First-principles data

Task: estimate the HSE06 hybrid DFT result for the complex formed by a fluorine-for-oxygen substitution and a zirconium-for-hafnium substitution (F(O)–Zr(Hf)) in o-HfO2 [Pca21] (charge 0, spin 1/2, on the O site with 3 Hf at a mean 2.10 Å, about C1 symmetry, nucleus: O with 3 Hf at 2.13 to 2.18 Å and 1 Zr at 2.19 Å, 2.19 Å from the atom with the most spin) (remark: the electron may be partly the host's own).
Answer: isotropic hyperfine interaction with the oxygen-17 nucleus -2.51 MHz, ¹⁷O anisotropic hfi parameter (A∥ − a)/2 -6.53 MHz, ¹⁷O nuclear quadrupole coupling e²Qq/h 0.77 MHz, ηQ 0.82, atomic spin population (Voronoi partitioning) 0.078 electrons and net p-electron spin within the atom's projector augmented-wave sphere 0.019 electrons

Task: estimate the ωB97M-V/C-PCM//B3LYP-D4 result for the Si(CH2SiH3)(OH)2-NHSiH3 + HF2⁻ + NH4⁺ reaction (aqueous, Si-N cleavage, SiCN cluster model) (associative route in 1 M pre-associated etchant with 3 extra explicit solvent waters) (remark: this method missed its lab check).
Answer: G_rel of the reactant complex (RC) at 25 °C, with the infinitely separated reactants set to zero 13.5 kJ/mol, activation free energy from the separated reactants to the first transition state (Si–F bond formation) at 25 °C 68.5 kJ/mol, ΔG of the adduct intermediate with respect to the separate reactants at 25 °C 16.3 kJ/mol, Gibbs free energy change ΔG on going from the separated reactants to the second TS (Si–N scission) at 25 °C 12.9 kJ/mol and relative Gibbs energy of the post-reaction complex (25 °C, separated reactants as zero) -22.7 kJ/mol

Task: estimate the ωB97X-D3(BJ) result for an intermediate along the gas-phase ligand metathesis MoF5 + Al(N(CH3)2)3 → Mo(N(CH3)2)F4 + Al(N(CH3)2)2F (doublet, before the old bond breaks but after the new one forms).
Answer: d(Al–F) for the bond formed by the reaction 1.79 angstrom and aluminum-fluorine bond order from Mayer analysis for the bond that the reaction forms 0.61

Q: What does r2SCAN meta-GGA give for an O atom (bonded to 3 In and 1 Zn; 3.25 Å from the defect) at interstitial H (charge +1; as a hydroxyl; nearest metals Ga at 2.4 Å, Zn at 2.7 Å, In at 2.7 Å, Ga at 2.8 Å and In at 3.2 Å) in amorphous multicomponent oxide with In, Ga and Zn cations in a mole ratio of 3:2:1 (remark: such values missed their lab check; a learned potential made the glass; the sign means little, as η is near 1)?
A: The NQCC C_Q for ¹⁷O is -2.39 MHz and the asymmetry parameter η of the electric field gradient tensor is 0.91.

Q: What does harmonic transition-state theory on rev-vdW-DF2 give for the dissociation of adsorbed SiClI into adsorbed SiI and Cl on Si/Ti-terminated C54 TiSi2(131) (a < b < c setting) (remark: this method missed its lab check on barriers; no saddle was found on the path)?
A: The lg(k_fwd/s⁻¹) at 200 °C is 13.0, the lg(k_fwd/s⁻¹) at 300 °C is 13.1, the lg(k_fwd/s⁻¹) at 400 °C is 13.1 and the log₁₀(k_−1/s⁻¹), reverse step, per site with θ = 1 for each reacting adsorbate, T = 300 °C is 7.7.

Q: What does optB88-vdW//rev-vdW-DF2 give for surface decomposition of Co(CH2CHCH)* to Co* + CH2CHCH* on the mixed Co/Si termination of CoSi2(110) (remark: the same calculation in rev-vdW-DF2 missed its lab check; the barrier may be far too high, as the top wasn't joined to the reactant; no saddle, as the path falls straight to the products)?
A: The activation energy along the proposed path, from the adsorbed reactant is 0.38 eV.

Task: estimate the rev-vdW-DF2 result for Al(CH3)3* → Al(CH3)2* + CH3* on RuAl(100) with Al termination and a PF3 precoverage of 1.9 per nm² (1.07 nm² surface supercell) (remark: this method missed its lab check on clean surfaces' barriers).
Answer: ETS − E(separately adsorbed products) 0.38 eV, ETS − E(gas-phase reactant) -1.00 eV and ΔETS relative to the clean surface (gas-phase reference for both) -0.45 eV

Q: What does HSE06 hybrid DFT give for the complex formed by a nitrogen-on-boron antisite and a nitrogen-on-boron antisite (N(B)–N(B)) in h-BN (at the measured lattice, charge -1, spin 1/2, about C1 symmetry, nucleus: B with 3 N at 1.43 to 1.44 Å, 2.43 Å from the atom with the most spin) (remark: a lower, rearranged state exists; in a test radical the isotropic part was over 25% off the all-electron value)?
A: The A(¹¹B) principal value (smallest in magnitude) is 11.4 MHz, the ¹¹B principal hyperfine component A2 (intermediate in magnitude) is 12.4 MHz, the ¹¹B principal hyperfine component Azz (largest in magnitude) is 17.6 MHz and the core contribution to A_iso(¹¹B) is -0.93 MHz.

Q: What does DFT-LDA give for wurtzite AlN:Hf with 6.25% cation-site substitution and 2.08% of cation sites vacant for charge compensation ((0001) film, 0% biaxial strain, one Al44Hf3N48 SQS, lowest-barrier unconstrained switching path found, 48 f.u.) (remark: not checked against measurements)?
A: The polarisation switching barrier is 81.7 meV per formula unit.

Q: What does HSE06 hybrid DFT give for the complex formed by a zirconium-for-silicon substitution and an interstitial copper atom (Zr(Si)–Cu(i)) in low quartz (SiO2) (charge 0, spin 1/2, about C1 symmetry, nucleus: O with 2 Si at 1.63 to 1.64 Å and 1 Cu at 2.13 Å, 2.13 Å from the atom with the most spin) (remark: this charge is never the stable one)?
A: The isotropic hyperfine interaction with the oxygen-17 nucleus is -27.5 MHz, the ¹⁷O anisotropic hfi parameter (A∥ − a)/2 is -2.12 MHz, the ¹⁷O nuclear quadrupole coupling e²Qq/h is -5.16 MHz, the ηQ is 0.64, the atomic spin population (Voronoi partitioning) is 0.019 electrons and the site-projected net spin of s character (PAW sphere) is 0.003 electrons.

Task: estimate the r2SCAN + harmonic transition-state theory result for sulfur hopping between interstitial positions in WC [P-6m2] (S on the C site with that C atom displaced, fastest direction, in the (001) plane, 1 bar S2, dilute limit, no compound formation) (remark: not checked against measurements; the small cell strains the saddle, raising its energy; a lower path may have been missed).
Answer: log10 permeability in atoms/(m·s) at 100 °C -113.0, log10 permeability in atoms/(m·s) at 400 °C -54.9 and log10 permeability in atoms/(m·s) at 800 °C -28.0

Task: estimate the r2SCAN meta-GGA result for an interstitial magnesium atom (Mg(i)) in zircon-type ZrSiO4 (remark: this charge state isn't settled).
Answer: shortest Mg–O separation, defect charge -1 1.87 angstrom

Task: estimate the r2SCAN meta-GGA result for an O atom (bonded to 3 In and 1 Ga; 3.21 Å from the defect) at an O vacancy (charge 0; the missing O was bonded to 2 In and 1 Ga; nearest metals Ga at 1.5 Å, In at 1.9 Å, In at 2.4 Å, In at 3.2 Å and Ga at 3.3 Å) in amorphous In-Ga-O with In:Ga = 2:1 (remark: such values missed their lab check; a learned potential made the glass).
Answer: NQCC C_Q for ¹⁷O -1.54 MHz and asymmetry parameter η of the electric field gradient tensor 0.77

Q: What does PBEsol ΔSCF on HSE06 geometries give for an O atom (bonded to 3 Al at 1.73 to 1.94 Å; 3.7 Å from the defect's centre; 3.7 Å into the amorphous Al2O3 from the interface) at interstitial H (charge -1; 4.7 Å into the amorphous Al2O3 from the interface) in a stack of all-amorphous HfO2-on-Al2O3 stack (remark: atoms' shifts narrowly missed their lab check; one small model of the interface)?
A: The final-state contribution to the O 1s core-level shift relative to the mean line inside defect-free amorphous Al2O3 is 0.25 eV.

Task: estimate the r2SCAN meta-GGA result for an iron-for-zirconium substitution (Fe(Zr)) in baddeleyite (ZrO2) (total magnetization (μB): 6 for q = +2, 5 for q = +1) (remark: the spin is unsure; one charge would lose its carrier to a band; such energies were too low in their lab check).
Answer: vertical emission energy for recombination of a conduction band electron with the defect in charge state +2 3.53 eV

Task: estimate the r2SCAN on HSE06 geometries result for the complex formed by an aluminum-for-silicon substitution and an yttrium-for-hafnium substitution (Al(Si)–Y(Hf)) in hafnon (HfSiO4) (charge -1, spin 1/2, about Cs symmetry, nucleus: Al with 4 O at 1.70 to 1.79 Å, part of the defect, 1.79 Å from the atom with the most spin).
Answer: atomic spin population (Voronoi partitioning) -0.008 electrons